Experiment gives CdRb4Cl6 (R-3c) a refractive index of 1.58 (at 589 nm). According to r2SCAN+rVV10 shifted to the HSE06 gap, CdRb₄Cl₆ [#167] has a n⊥c (λ = 589 nm) of 1.65 and a n (E ∥ c, λ = 589 nm) of 1.66.

According to r2SCAN meta-GGA, CuWTa₂ [#123] has a Bader volume averaged over Ta sites of 15.2 Å³, a Bader volume averaged over W sites of 18.7 Å³ and a Bader volume averaged over Cu sites of 14.8 Å³.

According to r2SCAN meta-GGA, PdLa₂Ge₃ [#44] has a ΔHf of -0.9 eV/atom.

According to r2SCAN meta-GGA, Ce₂LaGe [#11] has a Ge quadrupolar coupling magnitude of 7.98 MHz and a highest NQR transition frequency for Ge of 1.33 MHz.

According to r2SCAN meta-GGA, Li₃AgN₄O₁₂ [#155] has an average Bader charge of Li of 0.92 e, an average Bader charge of Ag of 0.80 e, an average Bader charge of N of 0.91 e and an average Bader charge of O of -0.60 e.

At the r2SCAN meta-GGA level, PtPdRhFe [#119] shows an electron occupation of the 3d subshell per iron atom of 6.4, a normalized first moment of the occupied Fe 3d projected density of states about EF of -3.72 eV, an electron occupation of the 4d subshell per rhodium atom of 8.3, a normalized first moment of the occupied Rh 4d projected density of states about EF of -2.68 eV, an electron occupation of the 4d subshell per palladium atom of 9.2 and a normalized first moment of the occupied Pd 4d projected density of states about EF of -3.45 eV.

At the r2SCAN meta-GGA level, Na₂N₂O₃·H₂O [#57] shows a K/G of 3.00, a speed of longitudinal sound waves of 5.08 km s⁻¹, a transverse wave speed cT of 2.44 km s⁻¹, a Debye sound velocity vD of 2.75 km s⁻¹, a Debye temperature TD of 378 K and a minimum lattice thermal conductivity of 1.2 W/(m K).

According to r2SCAN+SOC, Mn₂La₂C₃ [#12] has a magnetic anisotropy energy density of 0.52 MJ/m³ and a magnetic anisotropy energy (MAE) of 0.17 meV per magnetic atom.

At the r2SCAN meta-GGA level, Ru₂CoMgC [#123] shows a real part of the dielectric function at 633 nm of 4.1 and an imaginary relative permittivity (2nk) at 633 nm of 20.

At the r2SCAN+rVV10 level, Tl₂FrCl₃ [#139] shows an energy separation between the two highest valence bands of 0.29 eV.

At the r2SCAN meta-GGA level, RhCdCuF₆ [#102] shows a dNN(Rh–F) of 2.02 Å, a dNN(Cu–F) of 2.10 Å and a dNN(Cd–F) of 2.20 Å.

According to r2SCAN+U+rVV10, MnTl₂Br₄Cl₂ [#139] has a magnetic moment of 0.0 Bohr magnetons per atom.

According to r2SCAN shifted to the HSE06 gap, AgNa₅O₄ [#12] has a refractive index extrapolated to infinite wavelength of 1.90, an electronic contribution to the dielectric constant of 3.61, a n(589 nm) of 2.03, a zero-frequency electronic birefringence Δn(0) of 0.383, a birefringence Δn at 589 nm of 0.501 and a νd of 8.0.

At the r2SCAN+rVV10 level, TaCu₂S₄ [#111] shows an absorption cross section per unit volume of a small sphere in water from 400 to 700 nm of 3.3 μm²/μm³ and an absorption cross section per unit volume of a small sphere in water from 700 to 1350 nm of 4.2 μm²/μm³.

At the r2SCAN+rVV10 level, C16H12Cl4CuN2O5 [P-1] shows an electron occupation of the 2p subshell per carbon atom of 2.6, an occupied C 2p band center relative to the valence band maximum of -5.44 eV, an electron occupation of the 2p subshell per oxygen atom of 4.8, an occupied O 2p band center relative to the valence band maximum of -3.60 eV, an electron occupation of the 3p subshell per chlorine atom of 5.0 and an occupied Cl 3p band center relative to the valence band maximum of -2.97 eV.

According to r2SCAN meta-GGA, InK₃C₁₂O₁₂F₁₈ [#147] has a ΔHf of -1.7 eV/atom.

According to r2SCAN meta-GGA, CaPt3AuB [P6/mmm] has a density of states at the Fermi energy including spin-orbit interaction of 0.26 per eV per atom.

At the r2SCAN+rVV10 level, GdTlP₂Se₆ [#4] shows an average Bader charge of Tl of 0.61 e, an average Bader charge of Gd of 1.87 e, an average Bader charge of P of 0.42 e and an average Bader charge of Se of -0.55 e.

According to r2SCAN meta-GGA, Ca2Mg3Ni2 [C2/m] has a real part of the dielectric function at 633 nm of -7.9 and an imaginary relative permittivity (2nk) at 633 nm of 13.

According to r2SCAN shifted to the HSE06 gap, BiAg₅Ba₂S₆ [#12] has a refractive index extrapolated to infinite wavelength of 2.71, an electronic contribution to the dielectric constant of 7.32, a n(589 nm) of 3.02, a zero-frequency electronic birefringence Δn(0) of 0.178, a birefringence Δn at 589 nm of 0.316 and a threshold energy for direct absorption of 1 per micrometer of 2.44 eV.

At the r2SCAN+U level, VMnTl₂F₆ [#225] shows a ΔHf of -2.6 eV/atom.

At the r2SCAN meta-GGA level, ScBaNaF₆ [#163] shows a principal EFG component Vzz at the F site of 2.30 ×10²¹ V/m² and an EFG asymmetry (F) of 0.33.

According to r2SCAN meta-GGA, La₂Pd₄Ge₃Bi [#115] has a dNN(Pd–Ge) of 2.46 Å, a dNN(Pd–Bi) of 2.73 Å and a dNN(La–Pd) of 3.33 Å.

According to r2SCAN meta-GGA, K2Cu2TiS4 [P42/mcm] has a volume per atom of 22 Å³/atom.

At the r2SCAN meta-GGA level, ScMg2In5 [I4/mmm] shows a ΔHf of -0.2 eV/atom.

According to r2SCAN+rVV10, TlK₂GeBr₅ [#36] has a principal EFG component Vzz at the Tl site of 8.48 ×10²¹ V/m², an EFG asymmetry (Tl) of 0.23, a principal EFG component Vzz at the Ge site of -4.23 ×10²¹ V/m², an EFG asymmetry (Ge) of 0.86, a Ge quadrupolar coupling magnitude of 20.1 MHz and a highest NQR transition frequency for Ge of 3.13 MHz.

At the r2SCAN+rVV10 level, SbAsP₂ [#160] shows an Im ε_inter at ħω = 0.5 eV of 8.7, an Im ε_inter at ħω = 0.75 eV of 15, an Im ε_inter at ħω = 1 eV of 15, an Im ε_inter at ħω = 1.25 eV of 23, an Im ε_inter at ħω = 1.5 eV of 19 and an Im ε_inter at ħω = 2 eV of 22.

At the r2SCAN meta-GGA level, Ga₄Pt₃RhY₂ [#115] shows a plasma energy ħω_p of 4.48 eV, a Fermi-surface rms average of vF of 4.68 ×10⁵ m/s, a ρ0λ product of 13.2 ×10⁻¹⁶ Ω m², a lowest plasma frequency ωp of 3.79 eV, a Drude plasma energy (maximum over directions) of 4.79 eV and a resistivity–mean free path product along the best axis of 11.8 ×10⁻¹⁶ Ω m².

According to r2SCAN meta-GGA, Co₆YbGe₆ [#191] has a volume per atom of 13 Å³/atom.

At the r2SCAN meta-GGA level, AgLaSi [#186] shows an average Bader charge of La of 1.60 e, an average Bader charge of Ag of -0.65 e and an average Bader charge of Si of -0.95 e.

According to r2SCAN meta-GGA, AlZn₂Pd₈ [#12] has an average Bader charge of Pd of -0.36 e, an average Bader charge of Zn of 0.53 e and an average Bader charge of Al of 1.79 e.

According to r2SCAN meta-GGA, AgNi₂MnN [#123] has a dNN(Ni–N) of 1.92 Å, a dNN(Mn–N) of 1.95 Å and a dNN(Mn–Ag) of 2.72 Å.